| Formula | Symmetry | System | Functional | Computed energy band gap [eV] |
|---|---|---|---|---|
| Al5AsSb4 | R3m | +1% uniaxial strain along [1-100] | DD-r2SCANH+SOC | 1.0 |